Computed values

rhombohedral Bi₃LaGe₃Se₉S₃ (space group R3c)
functional: DFT-r2SCAN
volume: 27 Å³ per atom